Simulation summary

With r2SCAN+rVV10, we obtain for LiO8 in R-3m, #166 a magnitude of the Li quadrupole coupling constant of 0.097 MHz.